Simulation summary

ZrW3N4 (Pm-3m)
functional: r2SCAN
ratio of the second-largest to the largest principal plasma energy: 1
α_sol (flat surface): 17 %
light transmittance τ_v of a layer of thickness 10 nm under daylight illumination: 29 %
negative of the ratio of the real to the imaginary part of the permittivity at 633 nm: 2.18
reflectance at 633 nm: 84 %
reflectivity difference ΔR between polarisations at λ = 633 nm: 0 points

SrHfSb2 (R-3m)
functional: r2SCAN+rVV10
ratio of the second-largest to the largest principal plasma energy: 1
α_sol (flat surface): 58 %
light transmittance τ_v of a layer of thickness 10 nm under daylight illumination: 48.5 %

ScAuAl2 (Cmcm)
functional: r2SCAN
ratio of the second-largest to the largest principal plasma energy: 0.92
α_sol (flat surface): 44 %
light transmittance τ_v of a layer of thickness 10 nm under daylight illumination: 19 %
negative of the ratio of the real to the imaginary part of the permittivity at 633 nm: 0.00
reflectance at 633 nm: 56 %
reflectivity difference ΔR between polarisations at λ = 633 nm: 10 points

Ga4BiSb3 (P-43m)
functional: r2SCAN+rVV10
remark: only rough, in a semimetal
ratio of the second-largest to the largest principal plasma energy: 1

Ni3InSnSe2 (R-3m)
functional: r2SCAN+rVV10
ratio of the second-largest to the largest principal plasma energy: 1
α_sol (flat surface): 49 %
light transmittance τ_v of a layer of thickness 10 nm under daylight illumination: 31 %
negative of the ratio of the real to the imaginary part of the permittivity at 633 nm: 0.00
reflectance at 633 nm: 50 %
reflectivity difference ΔR between polarisations at λ = 633 nm: 14 points

beta-Nb2N (P-31m)
functional: r2SCAN
ratio of the second-largest to the largest principal plasma energy: 0.79
α_sol (flat surface): 44 %
light transmittance τ_v of a layer of thickness 10 nm under daylight illumination: 18 %
negative of the ratio of the real to the imaginary part of the permittivity at 633 nm: 0.00
reflectance at 633 nm: 56 %
reflectivity difference ΔR between polarisations at λ = 633 nm: 8 points

Ti5ON4 (Immm)
functional: r2SCAN
ratio of the second-largest to the largest principal plasma energy: 0.91
α_sol (flat surface): 20 %
light transmittance τ_v of a layer of thickness 10 nm under daylight illumination: 57 %
negative of the ratio of the real to the imaginary part of the permittivity at 633 nm: 2.70
reflectance at 633 nm: 83 %
reflectivity difference ΔR between polarisations at λ = 633 nm: 0 points

La2CoSb4 (P-4m2)
functional: r2SCAN
ratio of the second-largest to the largest principal plasma energy: 0.84
α_sol (flat surface): 44 %
light transmittance τ_v of a layer of thickness 200 nm under daylight illumination: 0.00 %
negative of the ratio of the real to the imaginary part of the permittivity at 555 nm: 0.00
reflectance at 555 nm: 45 %
reflectivity difference ΔR between polarisations at λ = 555 nm: 9 points

ZrMoAl (Cmcm)
functional: r2SCAN
ratio of the second-largest to the largest principal plasma energy: 0.97
α_sol (flat surface): 38 %
light transmittance τ_v of a layer of thickness 10 nm under daylight illumination: 20 %
negative of the ratio of the real to the imaginary part of the permittivity at 633 nm: 0.25
reflectance at 633 nm: 62 %
reflectivity difference ΔR between polarisations at λ = 633 nm: 8 points

Pr5Pd2Bi (I4/mcm)
functional: r2SCAN+rVV10
ratio of the second-largest to the largest principal plasma energy: 1
α_sol (flat surface): 44 %
light transmittance τ_v of a layer of thickness 10 nm under daylight illumination: 40 %
negative of the ratio of the real to the imaginary part of the permittivity at 633 nm: 0.28
reflectance at 633 nm: 49 %
reflectivity difference ΔR between polarisations at λ = 633 nm: 9 points

Mn3Ni5 (Cmmm)
functional: r2SCAN
ratio of the second-largest to the largest principal plasma energy: 0.99
α_sol (flat surface): 37 %
light transmittance τ_v of a layer of thickness 10 nm under daylight illumination: 11 %
negative of the ratio of the real to the imaginary part of the permittivity at 633 nm: 0.00
reflectance at 633 nm: 65 %
reflectivity difference ΔR between polarisations at λ = 633 nm: 3 points

Ti6N (P-31m)
functional: r2SCAN
ratio of the second-largest to the largest principal plasma energy: 0.79
α_sol (flat surface): 43 %
light transmittance τ_v of a layer of thickness 10 nm under daylight illumination: 18 %
negative of the ratio of the real to the imaginary part of the permittivity at 633 nm: 0.00
reflectance at 633 nm: 55 %
reflectivity difference ΔR between polarisations at λ = 633 nm: 6 points

Sr6Sb3O (Cmc2_1)
functional: r2SCAN+rVV10
ratio of the second-largest to the largest principal plasma energy: 0.63
α_sol (flat surface): 75 %
light transmittance τ_v of a layer of thickness 10 nm under daylight illumination: 55 %
negative of the ratio of the real to the imaginary part of the permittivity at 633 nm: 0.00
reflectance at 633 nm: 27 %
reflectivity difference ΔR between polarisations at λ = 633 nm: 3 points

Zr3Zn2O (P4132)
functional: r2SCAN
ratio of the second-largest to the largest principal plasma energy: 1
α_sol (flat surface): 44 %
light transmittance τ_v of a layer of thickness 200 nm under daylight illumination: 0.00 %
negative of the ratio of the real to the imaginary part of the permittivity at 555 nm: 0.10
reflectance at 555 nm: 52 %
reflectivity difference ΔR between polarisations at λ = 555 nm: 0 points

Sc4GeSe3 (C2/m)
functional: r2SCAN
ratio of the second-largest to the largest principal plasma energy: 1
α_sol (flat surface): 58 %
light transmittance τ_v of a layer of thickness 10 nm under daylight illumination: 43 %
negative of the ratio of the real to the imaginary part of the permittivity at 633 nm: 0.00
reflectance at 633 nm: 32 %
reflectivity difference ΔR between polarisations at λ = 633 nm: 2 points

Pd4Zn (R-3m)
functional: r2SCAN
ratio of the second-largest to the largest principal plasma energy: 1
α_sol (flat surface): 29 %
light transmittance τ_v of a layer of thickness 10 nm under daylight illumination: 25 %
negative of the ratio of the real to the imaginary part of the permittivity at 532 nm: 0.66
reflectance at 532 nm: 64 %
reflectivity difference ΔR between polarisations at λ = 532 nm: 7 points